At the DFT-PBEsol level, Pb3ZnSTe3 (space group Amm2, #38) shows a unit-cell edge length a of 4.403 Å, a b lattice parameter of 11.78 Å, a lattice parameter c of 9.525 Å, a mass density of 7.405 g/cc, an average nearest-neighbour interatomic distance of 2.732 Å and a ⟨dNN⟩ for Te of 2.699 Å.
According to DFT-r2SCAN, P substituting for O (next to 6 La) in La3CdO4 (space group Pm-3m) (6.25% P) has a DOS within ~0.4 eV of EF of 0.364 states/eV per atom.
According to WC, SrPd2ZnGa (space group I-4m2, #119) has a DOS within ~0.4 eV of EF of 0.441 states/eV per atom.
At the DFT-HSE06 level, Si2GeSn (space group R3m) shows a calculated widest DOS gap near the Fermi level EF of 0.517 eV and a calculated ε(lowest unoccupied) − ε(highest occupied) of 0.517 eV.
According to DFT-PBEsol, rubidium ozonide (space group P2_1/c, #14) has a DOS within ~0.4 eV of EF of 0.632 states/eV per atom.
At the HSE03 level, Zr4TiN5 (space group I4/m, #87) shows a calculated energy band gap of 0.0 eV.
According to DFT-r2SCAN, Sb on the Zr site in Pb3Zr2TiO9 (space group Amm2, #38) (site fraction 1/4) has a substitution energy E_sub of 7.8 eV.
At the PET-OMat-S (machine-learned potential) level, GdNdO2 (space group R-3m) shows a volume of 16 Å3/atom.
According to WC, B2Al3N5 (space group Imm2, #44) has a conduction-band effective mass of 0.39 m0.
According to mBEEF, the (11-20) surface of RbCrSe2 (space group P-3m1, #164) (5.7 Å thick) has an electron affinity of 3.7 eV.
At the DFT (LDA) level, a neutral vacancy on the Sn sublattice (site 1 of 4) in Sn4S5Te3 (space group P3m1, #156) (supercell size: 36 atoms, reference: pure elements) (remark: doubtful: it includes the strain energy of another functional's geometry) shows a formation enthalpy of 4.3 eV.
According to SG4, S on the Se site (3-fold site) in In3Se4 (space group R-3m, #166) (site fraction 1/16) has a DOS within ~0.4 eV of EF of 0.182 states/eV per atom.
According to DFT-r2SCAN, the neutral Lu self-interstitial in YLuS3 (space group Cmcm, #63) (supercell of 30 atoms) has a calculated widest DOS gap near the Fermi level EF of 1.067 eV and a calculated ε(lowest unoccupied) − ε(highest occupied) of 0.000 eV.
At the BEEF-vdW level, a neutral Cs interstitial in CsMnO6At (space group P312) (27-atom cell, from the pure elements) (remark: doubtful: it includes the strain energy of another functional's geometry) shows a formation enthalpy of -2.1 eV.
At the DFT-r2SCAN level, the (100) surface of Li2EuGeS4 (space group I-42m, #121) (9.7 Å thick) shows an IP of 4.5 eV.
At the DFT-r2SCAN level, YScIn2N4 (space group P2_1/m, #11) shows a volume of 13 Å3/atom.
At the DFT-PBEsol level, Ir2CoAl4 (space group R-3m, #166) shows a DOS within ~0.2 eV of EF of 0.539 states/eV per atom, a G_Hill of 75.57 GPa, a modulus of elasticity (Hill average) of 199.3 GPa, an elastic stiffness c11 of 305.5 GPa, an elastic stiffness c12 of 133.6 GPa and an elastic stiffness c13 of 124.1 GPa.
At the DFT-PBEsol level, the (010) surface of GdSn2 (space group Cmcm, #63) (8.1 Å thick) shows an average nearest-neighbour interatomic distance of 3.101 Å, a separation of the film's two opposite outermost atomic planes of 5.735 Å and a shortest interatomic distance d_min of 3.087 Å.
At the DFT-r2SCAN level, CdMg2S2Se (space group Cm, #8) shows a hole effective mass mh* harmonically averaged over directions of 0.486 m0, a G_Hill of 18.45 GPa, a modulus of elasticity (Hill average) of 49.93 GPa, a Hill-averaged Poisson ratio of 0.353, a longitudinal wave velocity of the polycrystalline aggregate of 4.874 km/s and a transverse elastic wave velocity in the polycrystal of 2.324 km/s.
At the DFT-r2SCAN level, a neutral vacancy on the Zn sublattice (site 4 of 4) in CdZn4Te5 (space group Cm, #8) (supercell size: 30 atoms, reference: pure elements) shows a formation enthalpy of 2.7 eV.
At the PBE0 level, Ag2Cd3HgAl2S8 (space group Pm, #6) shows a calculated energy band gap of 2.6 eV.
At the r2SCAN+D3(BJ) level, BiSbSeTe2 (space group P2/m, #10) shows an E_f of -0.3 eV per atom.
According to DFT-HSE06, GaAl2P3 (space group P3m1, #156) has a calculated widest DOS gap near the Fermi level EF of 2.366 eV and a calculated ε(lowest unoccupied) − ε(highest occupied) of 2.366 eV.
At the mBEEF level, a neutral Sn interstitial in BaSn2O3 (space group C2) (36-atom cell, from the pure elements) (remark: doubtful: it includes the strain energy of another functional's geometry) shows a formation enthalpy of 3.1 eV.